Computed values

amorphous InGaZnO4 with 6.9 OH groups/nm², Si atom (in SiH2; bonded to 2 H, and to 2 O of the surface) of reacted SiH2I2 (split into SiH2 (on O), I (on Zn) and I (on In)), surface coverage 0.86 nm⁻² by r2SCAN ΔSCF on r2SCAN+rVV10 geometries (remark: its lab check passed, but had no case like this; one small patch, and a learned potential made the glass; the surface is metastable, as it has a lower form; other products may be lower) → Si 2p3/2 core-electron binding energy (CEBE) from the adsorbate-free substrate's vacuum level on a scale anchored to one measured line 105.90 eV
Cl/Si(100)-(2×1) (1 ML, one Cl per dimer atom), surface Si atom (bonded to Cl and 2 Si, and to F of the adsorbate; 1.7 Å below the adsorbate-free surface's top heavy atom; one of 2 alike) beside reacted F2 (split into 2 × F (on Si)), surface coverage 0.85 nm⁻² by HSE06 ΔSCF on r2SCAN+rVV10 geometries (remark: other products may be lower) → Si 2p3/2 core-electron binding energy (CEBE) from the adsorbate-free substrate's vacuum level on a scale anchored to one measured line 107.03 eV, Si 2p3/2 BE shift from the substrate signal 1.96 eV
bare NiSi(010), in the setting Pnma, whose b is the shortest axis, surface Si atom (bonded to H, 4 Ni and Si; 0.1 Å above the adsorbate-free surface's top heavy atom) beside reacted HI (split into I (on Si) and H (on Si)), coverage 0.89 per nm² by r2SCAN ΔSCF on r2SCAN+rVV10 geometries (remark: its lab check passed, but had no case like this; the thin slab distorts; the surface is metastable, as it has a lower form; other products may be lower) → Si 2p3/2 binding energy (referenced to the Fermi level, calibrated to one measured line) 99.13 eV, Si 2p3/2 BE shift from the substrate signal -0.43 eV, initial-state term of ΔE_B(Si 2p3/2) relative to the substrate line -0.54 eV, Si 2p3/2 XPS shift due to final-state effects, measured from the substrate's own peak 0.11 eV
dehydrated amorphous SiO2 surface exposing strained silicon atoms and bearing 1.4 free OH groups per square nanometer, Si atom (in C3H9Si; bonded to 3 C, and to O of the surface) of reacted SiHMe3 (split into C3H9Si (on O) and H (on Si)), surface coverage 0.69 nm⁻² by r2SCAN ΔSCF on r2SCAN+rVV10 geometries (remark: its lab check passed, but had no case like this; one small patch, and a learned potential made the glass; the surface is metastable, as it has a lower form; other products may be lower) → Si 2p3/2 core-electron binding energy (CEBE) from the adsorbate-free substrate's vacuum level on a scale anchored to one measured line 106.56 eV, Si 2p3/2 BE shift from the substrate signal -2.25 eV, initial-state term of ΔE_B(Si 2p3/2) relative to the substrate line -2.02 eV, Si 2p3/2 XPS shift due to final-state effects, measured from the substrate's own peak -0.23 eV
amorphous Al2O3 with 7.2 OH groups/nm², Si atom (in a molecule with no bond to the surface; bonded to 3 C and Cl) of intact adsorbed SiMe3Cl, surface coverage 0.90 nm⁻² by HSE06 ΔSCF on r2SCAN+rVV10 geometries (remark: its lab check passed, but had no case like this; one small patch, and a learned potential made the glass; the surface is metastable, as it has a lower form; at best metastable, as a reacted form is lower) → Si 2p3/2 core-electron binding energy (CEBE) from the adsorbate-free substrate's vacuum level on a scale anchored to one measured line 106.16 eV
bare Ru(0001) surface, Si atom (in C2H6FSi; bonded to F and 2 C, and to Ru of the surface) of reacted SiMe3F (split into C2H6FSi (on Ru) and CH3 (on Ru)), surface coverage 0.99 nm⁻² by PBEsol ΔSCF on r2SCAN+rVV10 geometries (remark: its lab check passed, but had no case like this; other products may be lower) → Si 2p3/2 binding energy (referenced to the Fermi level, calibrated to one measured line) 100.42 eV
pristine CoSi2(111) terminated by a complete Si–Co–Si triple layer, surface Si atom (bonded to 3 Co and 2 Si, and to O of the adsorbate; level with the adsorbate-free surface's top heavy atom) beside intact adsorbed acetylacetone (enol), surface coverage 0.91 nm⁻² by r2SCAN ΔSCF on r2SCAN+rVV10 geometries (remark: its lab check passed, but had no case like this) → Si 2p3/2 binding energy (referenced to the Fermi level, calibrated to one measured line) 99.69 eV, Si 2p3/2 BE shift from the substrate signal 0.30 eV, initial-state term of ΔE_B(Si 2p3/2) relative to the substrate line 0.22 eV, Si 2p3/2 XPS shift due to final-state effects, measured from the substrate's own peak 0.08 eV
clean (-111) face of HfO2 in the monoclinic phase, Si atom (in SiH3; bonded to 3 H, and to O of the surface) of reacted trisilylamine (split into SiH3 (on O) and H6NSi2 (on Hf)), surface coverage 0.76 nm⁻² by HSE06 ΔSCF on r2SCAN+rVV10 geometries (remark: its lab check passed, but had no case like this; other products may be lower) → Si 2p3/2 core-electron binding energy (CEBE) from the adsorbate-free substrate's vacuum level on a scale anchored to one measured line 106.71 eV
β-Si3N4(0001) (6.0 NH2/nm², 6.0 NH/nm²), Si atom (in C8H11O2Si; bonded to 2 O and C, and to N of the surface) of the adsorbed product of the step N-H* + SiPh(OMe)3 → N-SiPh(OMe)2* + MeOH, surface coverage 0.67 nm⁻² by PBEsol ΔSCF on r2SCAN+rVV10 geometries (remark: its lab check passed, but had no case like this; the product may have lower forms) → Si 2p3/2 core-electron binding energy (CEBE) from the adsorbate-free substrate's vacuum level on a scale anchored to one measured line 105.55 eV, Si 2p3/2 BE shift from the substrate signal 1.00 eV
bare Ir(111) surface, Si atom (in SiH; bonded to H, and to 3 Ir of the surface) of reacted SiH3 (split into SiH (on Ir) and 2 × H (on Ir)), surface coverage 0.98 nm⁻² by RPBE ΔSCF on r2SCAN+rVV10 geometries (remark: its lab check passed, but had no case like this; other products may be lower) → Si 2p3/2 binding energy (referenced to the Fermi level, calibrated to one measured line) 99.80 eV
gaseous hexamethyldisilazane (SiMe3(NHSiMe3)), Si atom (bonded to N and 3 C; one of 2 alike), isolated molecule by RPBE ΔSCF on r2SCAN+rVV10 geometries → Si 2p3/2 photoelectron peak position on a vacuum-referenced binding-energy scale calibrated with one experimental line 105.81 eV, Si 2p3/2 core-level shift with respect to Si bound to 4 H atoms in gaseous SiH4 -1.29 eV
Si0.5Ge0.5(100) with OH and H coadsorbed at the Si and Ge sites, respectively, of every dimer, on alternate sides of the row, surface Si atom (bonded to 2 Si and Ge, and to O of the adsorbate; 2.5 Å below the adsorbate-free surface's top heavy atom) beside reacted O3 (split into 3 × O (on Si)), surface coverage 0.82 nm⁻² by PBEsol ΔSCF on r2SCAN+rVV10 geometries (remark: one random arrangement of the alloy; other products may be lower) → Si 2p3/2 core-electron binding energy (CEBE) from the adsorbate-free substrate's vacuum level on a scale anchored to one measured line 104.31 eV, Si 2p3/2 BE shift from the substrate signal 0.55 eV